{"compound": "(101) surface of α-cristobalite SiO2 with a single-silanol density of 4.9 nm⁻²", "system": "etch step (*O)3Si(NH2) + H2O(g) → (*O)2Si(NH2)(OH) + *OH (H2O breaking the Si-O back bond), supercell cross-section 1.63 nm²", "method": "rev-vdW-DF2//r²SCAN+rVV10", "remark": "r2SCAN+rVV10 missed its lab check on barriers", "Ea (from the adsorbed state) [eV]": 1.70}